First-principles data

orthorhombic Si4C3Ge (Amm2)
functional: r²SCAN
formation energy from the elements: 0.16 eV atom⁻¹